At the BEEF-vdW level, CaRuSn (space group P4/nmm, tetragonal) shows a density of states N(E) averaged over approximately E<sub>F</sub> ± 0.2 eV of 0.404 states/eV per atom. According to TASK, PdCu<sub>2</sub>In (space group P4/mmm, tetragonal) has a density of states N(E) averaged over approximately E<sub>F</sub> ± 0.2 eV of 0.340 states/eV per atom and an average Fermi velocity of 8.412 10⁵ m/s. At the r2SCAN level, C<sub>6</sub>N<sub>6</sub>O<sub>3</sub> (space group P6<sub>3</sub>/m, hexagonal) (at 2 gigapascals) shows a calculated VBM–CBM gap of 2.35 eV. According to PBEsol, CaCuPtSi<sub>2</sub> (space group I-4m2, tetragonal) ((001)-plane biaxial strain: +2.4%) has a mean atomic volume of 16.9 Å^3/atom.